Computed values

With DFT (r2SCAN), we obtain for SiO2 in P41212 (α-cristobalite structure, in shear on (010) along [100], other stresses relaxed) a lowest phonon frequency (of the zone-centre optical modes, negative if imaginary, at 35% shear strain) of 3.27 THz, a lowest phonon frequency (of the zone-centre optical modes, negative if imaginary, at 49% shear strain) of 2.84 THz and a lowest phonon frequency (of the zone-centre optical modes, negative if imaginary, at 52.5% shear strain) of 2.38 THz.